## trigonal Sn$_3$Pt$_2$S$_8$Se$_2$ (P3m1, no. 156), -1.5% uniaxial strain along [11-20]
rVV10 results
remark: without LO-TO splitting
highest zone-center phonon frequency: 334 cm⁻¹

## cubic ScZrRuPt (F$\bar{4}$3m, no. 216), +2% biaxial strain in the (001) plane, other dimensions held
SOGGA results
remark: without LO-TO splitting
highest zone-center phonon frequency: 245 cm⁻¹

## tetragonal CaAuCuGe$_2$ (I$\bar{4}$m2, no. 119)
PBEsol results
remark: without LO-TO splitting
highest zone-center phonon frequency: 247 cm⁻¹

## HfSnPtSe6 (R3), at 4.5 GPa
HSE06+D3(BJ) results
remark: without LO-TO splitting
highest zone-center phonon frequency: 249 cm⁻¹

## orthorhombic RuB (Immm, no. 71)
PET-OMAD-S (machine-learned potential) results
remark: without LO-TO splitting
highest zone-center phonon frequency: 802 cm⁻¹

## monoclinic ordered W$_{0.5}$Mo$_{0.5}$Si$_{0.5}$Ge$_{1.5}$ (Cm, no. 8), -0.5% uniaxial strain along [100]
r²SCAN results
remark: without LO-TO splitting
highest zone-center phonon frequency: 355 cm⁻¹

## rhombohedral ordered Hg$_{0.4}$Zn$_{0.6}$S (R3m, no. 160), -1% uniaxial strain along [11-20]
SevenNet-l3i5 (machine-learned potential) results
remark: without LO-TO splitting
highest zone-center phonon frequency: 315 cm⁻¹

## HfZr2TiN4 (Cmmm)
MACE-MPA-0 (machine-learned potential) results
remark: without LO-TO splitting
highest zone-center phonon frequency: 531 cm⁻¹

## cubic LaGaF$_6$ (Fm$\bar{3}$m, no. 225)
SevenNet-l3i5 (machine-learned potential) results
remark: without LO-TO splitting
highest zone-center phonon frequency: 613 cm⁻¹

## TiCoCuSn (F-43m)
PET-OMat-S (machine-learned potential) results
remark: without LO-TO splitting
highest zone-center phonon frequency: 221 cm⁻¹

## tetragonal CsRbTe (P4$_2$/mmc, no. 131)
PBEsol results
remark: without LO-TO splitting
highest zone-center phonon frequency: 85 cm⁻¹

## tetragonal RbIn$_2$ClBr$_2$ (I4/mmm, no. 139)
PET-MAD-S 1.6 (machine-learned potential) results
remark: without LO-TO splitting
highest zone-center phonon frequency: 119 cm⁻¹

## hexagonal Ni$_4$SiAs$_3$ (P$\bar{6}$m2, no. 187)
PBEsol results
remark: without LO-TO splitting
highest zone-center phonon frequency: 324 cm⁻¹

## orthorhombic InCu$_5$Sn$_2$ (Amm2, no. 38)
PBEsol results
remark: without LO-TO splitting
highest zone-center phonon frequency: 208 cm⁻¹

## cubic AuZnGe (F$\bar{4}$3m, no. 216)
PBEsol results
remark: without LO-TO splitting
highest zone-center phonon frequency: 157 cm⁻¹

## Na3MnH6 (R-3)
PBEsol results
remark: without LO-TO splitting
highest zone-center phonon frequency: 1806 cm⁻¹